According to r²SCAN+rVV10, a free-standing (011) film of 8 cation layers cut from monoclinic (P21/c) Hf0.5Zr0.5O2 (Hf and Zr in alternate planes, with 3 × (O replaced by 2 F) on each face per 38 Å² cell) (remark: not checked against measurements; the k-mesh can miss a band edge) has an EA (bulk band edge, mean of both faces) of 5.47 eV. At the one-shot HSE06 on r²SCAN+rVV10 orbitals and geometries level, a free-standing (100) slab of polar orthorhombic (Pca21) HfO₂ with 6 cation layers (polar axis [001], NH₃-covered surfaces (2 NH₃/25 Å² each)) (remark: not checked against measurements; the lowest empty level may be a vacuum state; it may have no barrier to the lower form; sensitive to the arrangement of H; only metastable; the k-mesh can miss a band edge) shows an electron affinity averaged over both surfaces of 0.60 eV and a calculated E_g (counting any surface states) of 4.5 eV. At the one-shot HSE06 on r²SCAN+rVV10 orbitals and geometries level, an unsupported (010) nanosheet of 12 cation layers taken from the θ polymorph of Al₂O₃ (C2/m) (clean slab, indexed to a 11.8 × 2.9 × 5.6 Å bulk cell) (remark: not checked against measurements; the k-mesh can miss a band edge) shows an EA (bulk band edge, mean of both faces) of 2.77 eV.